Simulation summary

r2SCAN run on AmClF (P4/nmm, No. 129) finished: energy above hull = 0.0 meV/atom, cohesive energy = 4.72 eV/atom, density = 8.38 g/cm³, formation energy with spin-orbit coupling = -3.157 eV/atom
r2SCAN+rVV10 run on Bi6MnSe10 (R-3m) finished: magnetisation = 0.12 T
r2SCAN run on Ni5Pt (P-62m, No. 189) finished: colour CIELAB (L*) = 86, colour CIELAB (a*) = 1, colour CIELAB (b*) = 1, colour CIELAB (C*) = 1
r2SCAN run on Al6PdSi2 (P-62m, No. 189) finished: electrons per atom (filled shells, Pd 4d) = 9.3, band centre from the Fermi level (filled shells, Pd 4d) = -5.23 eV, electrons per atom (filled shells, Al 3p) = 1.9, band centre from the Fermi level (filled shells, Al 3p) = -5.02 eV, electrons per atom (filled shells, Si 3p) = 3.1, band centre from the Fermi level (filled shells, Si 3p) = -4.18 eV
r2SCAN+U run on Ba6Co6O16F (Cm) finished: electrons per atom (filled shells, F 2p) = 5.8, band centre from the valence band top (filled shells, F 2p) = -3.32 eV
r2SCAN run on Ga4Mg5 (C2/m, No. 12) finished: bulk modulus = 53 GPa
r2SCAN run on AlIrSr (P4/nmm, No. 129) finished: calculated band gap with spin-orbit coupling = 0.00 eV
r2SCAN run on IrMg4Ni (P4/mmm, No. 123) finished: mean Bader basin volume (Mg) = 6.8 Å³, mean Bader basin volume (Ni) = 35.5 Å³, mean Bader basin volume (Ir) = 37.1 Å³
r2SCAN with spin–orbit coupling run on Ba2Al2S5 (C2/c) finished: valence spin splitting = 0.00 meV, valence spin splitting coefficient α = 0.00 eV Å, conduction spin splitting = 0.00 meV, conduction spin splitting coefficient α = 0.00 eV Å
r2SCAN run on CuGa2Ni (Pnma, No. 62) finished: permittivity at 633 nm (ε1) = 4.2, permittivity at 633 nm (ε2) = 27
r2SCAN run on AuLa (Cmcm, No. 63) finished: permittivity at 633 nm (ε1) = -9.6, permittivity at 633 nm (ε2) = 13
r2SCAN run on LaPd5Si2Y (P4/mmm, No. 123) finished: reflectance (450 nm) = 52 %, reflectance (550 nm) = 63 %, reflectance (633 nm) = 61 %, reflectance (650 nm) = 60 %
r2SCAN run on Ca7Ni4Ge13 (P4/m) finished: mean Bader basin volume (Ca) = 13.3 Å³, mean Bader basin volume (Ni) = 15.2 Å³, mean Bader basin volume (Ge) = 23.3 Å³
r2SCAN with spin–orbit coupling run on AgAs2CuK4 (C2/m, No. 12) finished: valence spin splitting = 0.00 meV, valence spin splitting coefficient α = 0.00 eV Å, conduction spin splitting = 0.00 meV, conduction spin splitting coefficient α = 0.00 eV Å
r2SCAN run on F5NaRu (C2/c, No. 15) finished: mean Bader charge (Na) = 0.92 e, mean Bader charge (Ru) = 2.22 e, mean Bader charge (F) = -0.63 e
r2SCAN+U run on AlFeO5Ti (Cmc2_1, No. 36) finished: elastic constant (C44) = 76.0 GPa, elastic constant (C55) = 113 GPa, elastic constant (C66) = 59.9 GPa
r2SCAN run on Al2CoSc6 (P-62m, No. 189) finished: magnetisation = 0.17 T, spin polarisation at Fermi level = 71 %
r2SCAN run on InMgNY2 (P4/mmm, No. 123) finished: electrons per atom (filled shells, Y 4d) = 1.9, band centre from the Fermi level (filled shells, Y 4d) = -2.49 eV, electrons per atom (filled shells, In 5s) = 1.2, band centre from the Fermi level (filled shells, In 5s) = -5.84 eV, electrons per atom (filled shells, In 5p) = 2.9, band centre from the Fermi level (filled shells, In 5p) = -1.64 eV
r2SCAN with spin–orbit coupling run on Ba2AlGeP (P21/m) finished: r2SCAN gap with the coupling = 0.36 eV
r2SCAN run on Ir4La2NiSn3 (P-4m2, No. 115) finished: plasma frequency = 2.44 eV, rms Fermi velocity = 3.02 ×10⁵ m/s, resistivity times mean free path = 26.8 ×10⁻¹⁶ Ω m², lowest plasma frequency = 1.00 eV, highest plasma frequency = 2.90 eV, resistivity times mean free path along best axis = 19.3 ×10⁻¹⁶ Ω m²
r2SCAN+rVV10 run on As2BeK2Rb2 (R-3m, No. 166) finished: energy of formation = -0.54 eV/atom
r2SCAN run on CaMg2AgAu4 (R-3m) finished: mean Bader charge (Ca) = 1.44 e, mean Bader charge (Mg) = 1.60 e, mean Bader charge (Ag) = 0.05 e, mean Bader charge (Au) = -1.17 e
r2SCAN run on BaMgZnSi2 (I-4m2) finished: permittivity at 633 nm (ε1) = 13, permittivity at 633 nm (ε2) = 17
r2SCAN with spin–orbit coupling run on cubic spinel CdIn2O4 finished: valence spin splitting = 0.00 meV, valence spin splitting coefficient α = 0.00 eV Å, conduction spin splitting = 0.00 meV, conduction spin splitting coefficient α = 0.00 eV Å
r2SCAN run on Ga3Nb2 (Fdd2, No. 43) finished: bulk modulus = 157 GPa
r2SCAN run on CGe2V4 (Pbam, No. 55) finished: unscreened plasma energy of free electrons = 2.58 eV, least unscreened plasma energy over polarisations = 2.14 eV, lowest plasmon = 20.31 eV, sunlight absorbed by an opaque piece = 44 %, daylight through a 10 nm film = 19 %, width of hyperbolic range = 0.00 eV
r2SCAN shifted to the HSE06 gap run on Na4HfO4 (P-1) finished: refractive index at 589 nm (at 40° from a) = 1.66, refractive index at 589 nm (at 26° from b) = 1.67, refractive index at 589 nm (at 13° from c) = 1.68
r2SCAN+U+rVV10 run on Cl4CuPd (C2/m, No. 12) finished: mean Bader charge (Cu) = 0.99 e, mean Bader charge (Pd) = 0.71 e, mean Bader charge (Cl) = -0.43 e
r2SCAN run on Y2Co3P4 (P-4m2) finished: magnetisation = 0.061 T, spin polarisation at Fermi level = 6 %
r2SCAN run on Cd2CsF6 (P-31m, No. 162) finished: magnetisation = 0.061 T, spin polarisation at Fermi level = -100 %
r2SCAN run on ZrV2 (P63/mmc) finished: absorption of a small sphere in water (400 to 700 nm) = 11 μm²/μm³, absorption of a small sphere in water (700 to 1350 nm) = 3.8 μm²/μm³
HSE06 run on Be2F8Na3 (R-3m, No. 166) finished: calculated gap of one spin = 9.90 eV